Simulation summary

compound  space group  case  method  remark  substitution energy [eV]
BaHg2  Imma  Ga substituting for Hg, 1 in 16  PET-OMAD-S (machine-learned potential)  -  0.16
TiNi4Cu  F-43m  Hf substituting for Ti, 1 in 4  PET-OMAD-S (machine-learned potential)  -  -0.58
tI32-BaGe₃  -  La_Ba (12-fold site), on 1 of 8 sublattice sites  vdW-DF2  doubtful: it includes the strain energy of another functional's geometry  -0.39
CuMoO4-III  P-1  Sb substituting for Cu, 1 in 4  r2SCAN meta-GGA  not the ground state; doubtful  -0.94
2H-niobium(IV) selenide  -  N_Se, on 1 of 16 sublattice sites  rVV10  -  0.74
CuAl2-type iron hemiboride  -  Au_Fe, on 1 of 16 sublattice sites  r2SCAN meta-GGA  -  2.04
L12 FePt3  Pm-3m  Mg substituting for Fe, 1 in 8  DFT (PBEsol)  not the ground state  -1.85
L10 NiPt  -  Ge_Pt, on 1 of 16 sublattice sites  r2SCAN meta-GGA  -  -0.35
Ba₂CaAl₂P₄  P-1, No. 2  Lu_Ca, on 1 of 4 sublattice sites  WC  doubtful: it includes the strain energy of another functional's geometry  -0.22
Mn2Co3Ge  P-3m1  Al substituting for Ge, 1 in 6  HSE06 hybrid DFT  doubtful: it includes the strain energy of another functional's geometry  0.10
Pt7Cu  Fm-3m  Pd substituting for Cu, 1 in 4  HSE06 hybrid DFT  doubtful  0.87
SrHOI  P6₃mc, No. 186  Te_I, on 1 of 8 sublattice sites  MACE-MPA-0 (machine-learned potential)  -  1.91